Computed values

When CsPbPSe₄ (space group Pnma) is calculated with r2SCAN+rVV10, the electron effective mass mn* (density of states) is 1.6 m_0, the 300 K effective density of conduction-band states NC is 5e+19 cm^-3, the energy separation to the next conduction band is 0.00 eV, the valence-band hole effective mass is 2.5 m_0, the mdh* is 6.7 m_0 and the VB effective density of states at room temperature is 4.3e+20 cm^-3.
We ran r2SCAN+rVV10 on C₉H₁₃NO₂S (space group P2₁) and found that its electron effective mass mn* (density of states) is 6.7 m_0, its 300 K effective density of conduction-band states NC is 4.3e+20 cm^-3, its energy separation to the next conduction band is 0.00 eV, its valence-band hole effective mass is 14 m_0, its mdh* is 8.9 m_0 and its VB effective density of states at room temperature is 6.6e+20 cm^-3.